| compound | symmetry | case | functional | remark | result | measured |
|---|---|---|---|---|---|---|
| C10H8Br2F2Sb2Pt | P-1 | +1% biaxial strain in the (100) plane | r²SCAN+D3(BJ) | - | volume 14 Å³/atom | - |
| TaAs (tantalum arsenide) | P6_3/mmc | - | rev-vdW-DF2 | - | volume 22 Å³/atom | - |
| Pt2NiCoAl6 intermetallic | P3m1 | - | HSE | - | energy of formation -0.8 eV/atom | - |
| Ti2TaVGe2 (titanium tantalum vanadium germanide) | Immm | - | MACE-MPA-0 (machine-learned potential) | - | volume 16 Å³/atom | - |
| Pb2Lu2O5 (lead lutetium oxide) | P4/mmm | - | HSE | - | mean electron mass 0.29 m_e | - |
| BeTl2SnTe4 | Fmm2 | - | r²SCAN | doubtful: the gap is so narrow that the bands may be crossed or inverted | theoretical smallest direct gap 0.421 eV | - |
| LaAu4Ag intermetallic | F-43m | - | HSE | - | density of states within about 0.2 eV of the Fermi level 0.471 states/eV per atom | - |
| Ge3SeTe2 | Immm | - | r²SCAN0 | - | theoretical band gap 0.8 eV | - |
| Ga2MnPO8 | Cmmm | - | GGA-PBEsol | - | net moment 0.2 μB/atom | - |
| Pd3CuIn2 | P3m1 | - | GGA-PBEsol | - | density 10.34 g/cm³; mean distance to the nearest neighbour 2.666 Å; lattice constant a 3.035 Å; lattice constant c 12.33 Å; mean distance from the Pd site to its 12 nearest neighbours 2.876 Å | - |
| Ag2AuIn intermetallic | P4/mmm | in the Ni2AuIn lattice | SCAN+rVV10 | - | density of states within about 0.2 eV of the Fermi level 0.232 states/eV per atom; mean Fermi velocity 13.61 10⁵ m/s | - |
| SrAg2AuGa4 | I4/mmm | +3.6% uniaxial strain along [001] | PET-OMat-S (machine-learned potential) | doubtful: it relaxed to a cell whose proportions differ from the given one's by over 8% | volume 22 Å³/atom | - |
| Ti8Mn3Ag intermetallic | P4/mmm | - | HSE12s | - | volume 15 Å³/atom | - |
| BaCu2Ga intermetallic | R-3m | - | HSE | - | density of states within about 0.2 eV of the Fermi level 0.367 states/eV per atom; mean Fermi velocity 7.546 10⁵ m/s | - |
| LaPbPSe | R3m | - | mTASK | - | theoretical smallest direct gap 2.398 eV | - |
| URuB4 (uranium ruthenium boride) | Cmmm | [001] axis strained uniaxially by +3% | r²SCAN | - | volume 10 Å³/atom | - |
| Al2SnI6 (aluminum tin iodide) | R3 | - | LDA | doubtful: it includes the strain energy of another functional's geometry | energy of formation -0.8 eV/atom | - |
| TiNi2Pt intermetallic | P4/mmm | - | GGA-PBEsol | - | density of states within about 0.2 eV of the Fermi level 0.331 states/eV per atom; mean Fermi velocity 2.388 10⁵ m/s | - |
| Cu2CoSe3 (copper cobalt selenide) | Pmmn | - | LDA | doubtful: it includes the strain energy of another functional's geometry | energy of formation 0.0 eV/atom | - |
| AgBiTe2 | R-3m | started as P-3m1 | r²SCAN+rVV10 | doubtful: so small a gap may close between the k-points | theoretical band gap 0.0 eV | AgBiTe2 (rocksalt (B1), Fm-3m): band gap 0.3 eV |
| CeAg3Bi2 intermetallic | P-3m1 | - | SevenNet-0 (machine-learned potential) | without LO-TO splitting | top optical phonon 94 cm-1 | - |
| SnCdCu2S2Se2 | Pc | - | PET-MAD-S 1.6 (machine-learned potential) | - | shear modulus (Hill average) 21.76 GPa; Young's modulus (Hill average) 58.51 GPa; highest zone-centre vibration of the computed cell 317.8 cm⁻¹; energy relative to the Fmm2 order -2.158 meV/atom; Poisson's ratio (Hill average) 0.344; longitudinal speed of sound in a polycrystal 4.168 km/s | - |
| AuSr2AsO6 | C2/m | - | HSE | - | mean electron mass 2.60 m_e | - |
| Al2In3BP6 | P3m1 | at 3 gigapascals | GFN1-xTB (tight binding) | - | volume 22 Å³/atom | - |